{"formula": "La3Ga3Ge", "sg": "Imm2", "case": "(010) surface, 8.8 Å film", "xc": "r²SCAN", "mean nearest-neighbor separation [Å]": 2.787, "film thickness measured between the outermost atomic centers [Å]": 6.926, "shortest interatomic distance [Å]": 2.504}
{"formula": "(11-20) ScHfN2 surface", "sg": "R-3m", "case": "6.3-Å-thick slab", "xc": "r²SCAN", "mean nearest-neighbor separation [Å]": 2.090, "film thickness measured between the outermost atomic centers [Å]": 4.639, "shortest interatomic distance [Å]": 2.068}
{"formula": "(100) CaCu2P2 surface", "sg": "P4/nmm", "case": "4.0-Å-thick slab", "xc": "r²SCAN", "mean nearest-neighbor separation [Å]": 2.408, "film thickness measured between the outermost atomic centers [Å]": 2.660, "shortest interatomic distance [Å]": 2.261}
{"formula": "(100) FeCo5Ni2 surface", "sg": "I4/mmm", "case": "3.5-Å-thick slab", "xc": "r²SCAN", "mean nearest-neighbor separation [Å]": 2.405, "film thickness measured between the outermost atomic centers [Å]": 1.923, "shortest interatomic distance [Å]": 2.388}
{"formula": "PdF4", "sg": "Cmce", "case": "two-dimensional structure, 3-layer", "xc": "r2SCAN+D3(BJ)", "mean nearest-neighbor separation [Å]": 1.913, "out-of-plane distance between the outermost atoms [Å]": 12.57, "mean spacing of neighbouring layers [Å]": 4.777}
{"formula": "(11-20) SrRhF6 surface", "sg": "R-3m", "case": "10.8-Å-thick slab", "xc": "r²SCAN", "mean nearest-neighbor separation [Å]": 1.998, "film thickness measured between the outermost atomic centers [Å]": 9.960, "shortest interatomic distance [Å]": 1.877}
{"formula": "(11-20) CoAg2Al2 surface", "sg": "R3m", "case": "8.4-Å-thick slab", "xc": "r²SCAN", "mean nearest-neighbor separation [Å]": 2.585, "film thickness measured between the outermost atomic centers [Å]": 7.390, "shortest interatomic distance [Å]": 2.333}
{"formula": "(010) YTaN2 surface", "sg": "Pnma", "case": "6.4-Å-thick slab", "xc": "r²SCAN", "mean nearest-neighbor separation [Å]": 2.101, "film thickness measured between the outermost atomic centers [Å]": 4.842, "shortest interatomic distance [Å]": 1.951}
{"formula": "HfNbCSn", "case": "slab cut parallel to the (10-10) plane, ~8 Å thick, outermost Sn replaced by Pb", "xc": "GGA-PBEsol", "mean nearest-neighbor separation [Å]": 2.367, "out-of-plane distance between the outermost atoms [Å]": 7.789, "dNN between a substituted site and the rest of the film [Å]": 3.118}
{"formula": "Ba3Cu2Si4", "sg": "C2/m", "case": "(110) surface, 7.7 Å film", "xc": "r²SCAN", "mean nearest-neighbor separation [Å]": 2.590, "film thickness measured between the outermost atomic centers [Å]": 6.645, "shortest interatomic distance [Å]": 2.283}
{"formula": "AgCu3", "sg": "Imma", "case": "(110) surface, 7.9 Å film", "xc": "r²SCAN", "mean nearest-neighbor separation [Å]": 2.499, "film thickness measured between the outermost atomic centers [Å]": 6.774, "shortest interatomic distance [Å]": 2.417}
{"formula": "(110) InSn surface", "sg": "I41/amd", "case": "8.6-Å-thick slab", "xc": "r²SCAN", "mean nearest-neighbor separation [Å]": 3.152, "film thickness measured between the outermost atomic centers [Å]": 6.769, "shortest interatomic distance [Å]": 3.107}
{"formula": "(010) TaNb2Mo3 surface", "sg": "Cmmm", "case": "4.6-Å-thick slab", "xc": "r²SCAN", "mean nearest-neighbor separation [Å]": 2.626, "film thickness measured between the outermost atomic centers [Å]": 2.333, "shortest interatomic distance [Å]": 2.497}
{"formula": "(010) Sc3SbSe2 surface", "sg": "C2/c", "case": "5.9-Å-thick slab", "xc": "r²SCAN", "mean nearest-neighbor separation [Å]": 2.710, "film thickness measured between the outermost atomic centers [Å]": 4.504, "shortest interatomic distance [Å]": 2.606}
{"formula": "(110) CsClF surface", "sg": "I4/mmm", "case": "9.0-Å-thick slab", "xc": "HSE", "mean nearest-neighbor separation [Å]": 2.470, "film thickness measured between the outermost atomic centers [Å]": 6.244, "shortest interatomic distance [Å]": 2.048}
{"formula": "(010) Mo2N3 surface", "sg": "Cm", "case": "4.3-Å-thick slab", "xc": "r²SCAN", "mean nearest-neighbor separation [Å]": 1.914, "film thickness measured between the outermost atomic centers [Å]": 2.745, "shortest interatomic distance [Å]": 1.835}
{"formula": "(11-20) RbY2TlS4 surface", "sg": "P-6m2", "case": "6.0-Å-thick slab", "xc": "HSE", "mean nearest-neighbor separation [Å]": 2.739, "film thickness measured between the outermost atomic centers [Å]": 5.547, "shortest interatomic distance [Å]": 2.569}
{"formula": "(001) Ca2AgGaN surface", "sg": "P21/m", "case": "7.4-Å-thick slab", "xc": "r²SCAN", "mean nearest-neighbor separation [Å]": 2.320, "film thickness measured between the outermost atomic centers [Å]": 5.056, "shortest interatomic distance [Å]": 1.930}
{"formula": "(110) V3AsN surface", "sg": "Cmcm", "case": "5.9-Å-thick slab", "xc": "r²SCAN", "mean nearest-neighbor separation [Å]": 1.997, "film thickness measured between the outermost atomic centers [Å]": 5.290, "shortest interatomic distance [Å]": 1.846}
{"formula": "(010) Sc4CN surface", "sg": "C2/m", "case": "6.5-Å-thick slab", "xc": "r²SCAN", "mean nearest-neighbor separation [Å]": 2.107, "film thickness measured between the outermost atomic centers [Å]": 4.855, "shortest interatomic distance [Å]": 2.034}
{"formula": "(010) NaAuI3 surface", "sg": "C2/m", "case": "8.1-Å-thick slab", "xc": "r²SCAN", "mean nearest-neighbor separation [Å]": 2.723, "film thickness measured between the outermost atomic centers [Å]": 7.068, "shortest interatomic distance [Å]": 2.584}
{"formula": "IrCo", "sg": "Pnma", "case": "(001) surface, 10.3 Å film", "xc": "r²SCAN", "mean nearest-neighbor separation [Å]": 2.536, "film thickness measured between the outermost atomic centers [Å]": 9.070, "shortest interatomic distance [Å]": 2.481}
{"formula": "HfAgZn", "case": "slab cut parallel to the (10-10) plane, film thickness ~13 Å, plane indexed on the ordered lattice, Cu replacing the outermost Ag atoms", "xc": "GGA-PBEsol", "mean nearest-neighbor separation [Å]": 2.714, "out-of-plane distance between the outermost atoms [Å]": 11.36, "dNN between a substituted site and the rest of the film [Å]": 2.667}
{"formula": "(010) MgRh3In2 surface", "sg": "Cmmm", "case": "13.4-Å-thick slab", "xc": "r²SCAN", "mean nearest-neighbor separation [Å]": 2.711, "film thickness measured between the outermost atomic centers [Å]": 11.57, "shortest interatomic distance [Å]": 2.655}